Formula & Symmetry & System & Method & Result \\
\hline
CdI2-type PdTe2 & - & biaxially strained by -2% in the (0001) plane & DFT-r2SCAN & density of states within about 0.2 eV of the Fermi level 0.464 states/eV per atom; energy relative to the unstrained cell 8.070 meV/atom; mean in-plane stress, positive in tension -2.622 GPa \\
RuCo2Ni3Si3 & No. 38 & with the lattice vectors of RuPd2Ni3Si3 & DFT-PBEsol & density of states within about 0.2 eV of the Fermi level 0.817 states/eV per atom; spin polarisation near the Fermi level -25.24 %; largest spin moment on one atom 0.678 μB \\
FeCoPtNi & No. 47 & - & DFT-PBE & density of states within about 0.2 eV of the Fermi level 0.673 states/eV per atom; spin polarisation near the Fermi level -41.00 %; largest spin moment on one atom 2.842 μB \\
VWN2 & No. 25 & under 2.5 GPa & DFT-PBEsol & density of states within about 0.2 eV of the Fermi level 0.467 states/eV per atom; mean Fermi velocity 4.061 10⁵ m/s \\